Compound & Symmetry & Case & Functional & ΔH$_f$ [eV/atom] \\
\hline
Mo2S5 & P1 & - & r²SCAN+rVV10 & -0.84 \\
AuNbSe4 & P2/m & - & r²SCAN+rVV10 & -0.47 \\
Ga5Ge3 & C2 & - & r2SCAN & 0.07 \\
GeV$_2$Se$_5$ & R$\bar{3}$m, #166 & - & r²SCAN+rVV10 & -0.60 \\
Yb$_2$La$_2$Te$_5$ & C2/m, #12 & - & r²SCAN+rVV10 & -1.81 \\
CuRu & P2/m, #10 & no spin & r2SCAN & 0.05 \\
C$_4$H$_2$O$_2$N$_4$Se$_9$ & C2, #5 & - & HSE06+D3 & 0.20 \\
La$_2$SbTe$_2$ & Ibam, #72 & - & r²SCAN+rVV10 & -1.58 \\
Ir$_3$Cr$_2$Ti & Cmmm, #65 & - & r2SCAN & -0.50 \\
LiAlHO & Cm & - & r²SCAN+rVV10 & -1.60 \\
WTi$_3$N$_6$ & P2/m, #10 & - & r2SCAN & -1.25 \\
LiAsF$_6$ & R$\bar{3}$, #148 & - & r2SCAN & -2.59 \\
GaSc$_2$B$_2$ & P$\bar{6}$m2, #187 & - & r2SCAN & -0.70 \\
Si$_3$S$_4$ & P2$_1$2$_1$2$_1$, #19 & - & r²SCAN+rVV10 & -0.61 \\
VScMgS$_4$ & P4$_1$22, #91 & - & r²SCAN+rVV10 & -1.68 \\
Bi$_3$InMnSc & P3m1, #156 & - & r²SCAN+rVV10 & -0.28 \\
Mg2MnWN4 & P21 & - & r2SCAN & -0.92 \\
PdZrO3 & P-1 & - & r2SCAN & -2.26 \\
PdS2O7 & P-4n2 & - & vdW-DF-cx & -0.96 \\
LaTa2NbN6 & Cm & - & r2SCAN & -1.34 \\
Sb$_5$B$_{24}$O$_2$N$_{22}$Br$_6$F & P1, #1 & - & r²SCAN+rVV10 & -1.31 \\
HfTaN3 & Cmcm & - & r2SCAN & -1.52 \\
AlFeLiH$_6$ & R3, #146 & - & r2SCAN & -0.24 \\
YSi$_2$N$_3$ & Amm2, #38 & - & r2SCAN & -1.37 \\